ScInO3 (R32, rhombohedral), uniaxially strained by +1.6% along [11-20] / PBEsol / energy relative to the unstrained cell 1.818 meV/atom / uniaxial stress, positive in tension 3.157 GPa
B2 LuAu (Pm-3m, cubic), +1% (001) biaxial strain / WC (remark: doubtful) / energy relative to the unstrained cell -1.066 meV/atom
Zn2GeSiN4 (P21), +0.5% biaxial strain in the (001) plane / LDA / energy relative to the unstrained cell 0.615 meV/atom / mean in-plane stress, positive in tension 2.031 GPa
SnPt3S2Se6, ultrathin sheet, uniaxial Δa/a0 = -1.6%, with a the shortest lattice vector / PET-OMat-S (machine-learned potential) / energy relative to the unstrained cell 2.007 meV/atom / uniaxial stress, positive in tension -1.026 N/m
rock-salt lead(II) selenide, uniaxial [111] strain of -3%, laterally clamped / PBE / energy relative to the unstrained cell 6.104 meV/atom / uniaxial stress, positive in tension -2.167 GPa
InNaO (P4/mmm, tetragonal), -2.4% (001) biaxial strain / PET-OMAD-S (machine-learned potential) / energy relative to the unstrained cell 6.463 meV/atom / mean in-plane stress, positive in tension -2.679 GPa
ordered Cd0.5Hg0.5Br2 (P-4m2, tetragonal), +2% (001) biaxial strain, out-of-plane dimension fixed / PBE+D3 / energy relative to the unstrained cell 3.049 meV/atom / mean in-plane stress, positive in tension 0.684 GPa
half-Heusler titanium nickel stannide, +2.25% (001) biaxial strain / SCAN / energy relative to the unstrained cell 14.66 meV/atom / mean in-plane stress, positive in tension 5.830 GPa
CaF2-type cobalt disilicide, uniaxial [110] strain of +3%, laterally clamped / GFN1-xTB (tight binding) / energy relative to the unstrained cell 8.917 meV/atom / uniaxial stress, positive in tension 6.599 GPa
Ba2TiSnO6 (P4/mmm), +2.4% uniaxial strain along [001] / PBE / energy relative to the unstrained cell 4.644 meV/atom / uniaxial stress, positive in tension 4.572 GPa
4H-germanium, +2.25% (10-10) biaxial strain, out-of-plane dimension fixed / MACE-MPA-0 (machine-learned potential) / energy relative to the unstrained cell 12.80 meV/atom / mean in-plane stress, positive in tension 3.631 GPa
NbWAl10 (P312, trigonal), +2% (0001) biaxial strain / r2SCAN / energy relative to the unstrained cell 10.07 meV/atom / mean in-plane stress, positive in tension 4.947 GPa
NiAg2Al3 (P4/mmm), +1.5% biaxial strain in the (001) plane / PET-OMat-S (machine-learned potential) / energy relative to the unstrained cell 1.782 meV/atom / mean in-plane stress, positive in tension 1.206 GPa
thenardite (Na2SO4) (Fddd), +4.5% biaxial strain in the (001) plane, other dimensions held / PBEsol / energy relative to the unstrained cell 12.06 meV/atom / mean in-plane stress, positive in tension 3.116 GPa
Zn2SnGeO6 (R3, rhombohedral), uniaxially strained by +2% along [0001] / SevenNet-0 (machine-learned potential) / energy relative to the unstrained cell 2.149 meV/atom / uniaxial stress, positive in tension 3.087 GPa
AuGaTe2 (P4/nmm, tetragonal), +3% (001) biaxial strain, out-of-plane dimension fixed / MACE-MPA-0 (machine-learned potential) / energy relative to the unstrained cell 16.58 meV/atom / mean in-plane stress, positive in tension 3.181 GPa